Computed values

Formula & Space group & System & Functional & Remark & Result \\
\hline
Co & No. 225 & diffusion of interstitial argon, spin-polarized, FM order & RPBE & not checked against measurements; the small cell strains the interstitial, raising its energy; the small cell strains the saddle, raising its energy & 3D migration energy barrier E$_m$ without zero-point correction 0.39 eV; ZPE-corrected migration barrier for 3D diffusion 0.36 eV \\
RhAl & No. 221 & diffusion of interstitial sulfur & RPBE on rescaled r2SCAN geometries & not checked against measurements; the small cell strains the interstitial, raising its energy; the small cell strains the saddle, raising its energy & 3D migration energy barrier E$_m$ without zero-point correction 0.55 eV; 3D diffusion barrier with r2SCAN zero-point correction 0.54 eV \\